DFT results

NaCa₂TaO₅ (Immm, orthorhombic) / r2SCAN+D3(BJ)-ATM / mean atomic volume 13.9 Å^3/atom